DFT results

## a-InGaZnO (In:Ga:Zn = 2:3:1), O atom (bonded to 2 In and 1 Ga; 3.45 Å from the defect) at an O vacancy (charge 0; the missing O was bonded to 1 In and 2 Ga; nearest metals Ga at 1.6 Å, In at 1.7 Å, Ga at 2.2 Å, Zn at 2.9 Å and In at 3.1 Å)
HSE06 on r2SCAN geometries results
remark: such values missed their lab check; a learned potential made the glass
¹⁷O quadrupolar coupling constant C_Q: 6.02 MHz

## InMe3 adsorbed on α-cristobalite SiO2(101) with 4.9 OCH3 per nm², coverage 0.61 per nm², intact
r2SCAN+rVV10 results
remark: not checked against measurements; at best metastable, as a reacted form is lower in r2SCAN+rVV10
Ead (negative values indicate attraction to the surface): -0.78 eV

## ZnO (space group P63mc), Cu on Zn's site at the threading mixed (a+c) dislocation, Burgers vector 1/3⟨11-23⟩, line along [0001], glide plane (1-100), lowest core structure found, one defect per 10.4 Å of line
r2SCAN results
nearest-neighbour distance of Cu in the bulk, charge state 0: 1.89 Å
Lowdin charge of Cu, bulk defect in charge state 0: 1.22 e
local magnetic moment of Cu in the bulk host, charge state 0 (Hirshfeld partitioning): 0.70 Bohr magnetons
relaxation volume Ω_rel in the bulk for charge state 0: -0.3 Å3

## β-Si3N4(0001) with 6.0 NH2 and 6.0 NH per nm², band of the antisymmetric N-H stretch of weakly hydrogen-bonded NH2 bonded to Si (2 modes per cell) at the reacting site after the step N-H* + HfBr4 → N-HfBr3* + HBr, 1.5 nm² cell
r2SCAN+rVV10 results
remark: such values missed their lab check in r2SCAN+rVV10; the product may have lower forms
harmonic frequency ω of the band's lowest-frequency mode: 3563 cm⁻¹
harmonic wave number of the uppermost mode in the band: 3583 cm⁻¹

## TiN (space group Fm-3m, No. 225), Be diffusion via vacancies, replacing nitrogen, with a nitrogen-site vacancy as its partner
r2SCAN results
remark: not checked against measurements
binding energy of the solute–vacancy pair (positive values mean binding): 0.08 eV

## reaction SiH2Cl2* → SiH2Cl* + Cl* on Si-terminated TaSi2(10-12) precovered with 7.9 CH3 per nm², A = 1.53 nm²
harmonic transition-state theory on rev-vdW-DF2 results
remark: this method missed its lab check on clean surfaces' barriers; the surface itself rearranges; an adsorbed state may be short-lived; it may split as it lands; the layer has a lower arrangement that the search missed; the layer rearranges into a higher form than its reference, and a lower one may exist; the barrier may be far too high, as the top wasn't joined to the reactant; no saddle, as the path falls straight to the products; further bonds break past the saddle
log10 k_fwd (s⁻¹) at 200 °C: -12.7
log10 k_fwd (s⁻¹) at 300 °C: -8.7
log10 k_fwd (s⁻¹) at 400 °C: -5.9

## the reaction SiH3CH3* → CH3* + SiH3* on Si-terminated CoSi2(111) precovered with 6.3 CH2CHCH2 per nm², 1.12 nm² cell
rev-vdW-DF2 results
remark: not checked against measurements; the surface itself rearranges; the layer rearranges into a higher form than its reference, and a lower one may exist; the search may have missed a lower arrangement of the layer
ΔE_rxn (species adsorbed separately): 0.97 eV

## bare Pt(111) facet, reaction Ru(dmbd)(CO)3 → C9H9O3Ru* + H* (dissociative adsorption; dmbd = 2,3-dimethylbutadiene), surface supercell of 1.07 nm²
RPBE//r2SCAN+rVV10 results
remark: not checked against measurements; a bond of the adsorbed molecule has already changed; its electronic state is in doubt
pre-reaction adsorption energy, negative when bound: 0.08 eV